DFT results

We ran r2SCAN on the H atom at the [12̄10]-axis symmetric tilt grain boundary on the (101̄2) plane of hcp Ru (minimum-energy interstitial configuration, one solute per 0.69 nm²) (remark: this method missed its lab check) and found that its segregation energy from interstitial solution in bulk ruthenium (negative when the solute is bound) is -0.09 eV.